crystal; case; functional; remark; E_m of the substitutional Ir–Rh vacancy pair along [-101] [eV]; E_m of the substitutional Ir–Rh vacancy pair along [1-21] [eV]
diffusion of Ir along the coincidence interface between Rh(111) and Ti-terminated TiN(111); domain-matched at 16:13 surface unit cells, 13.9° twist, TiN carrying strains of -0.4% and -0.4%; r2SCAN; "this method missed its lab check; an idealized interface; metastable, as the host can rebuild around the defect"; 2.00; 2.00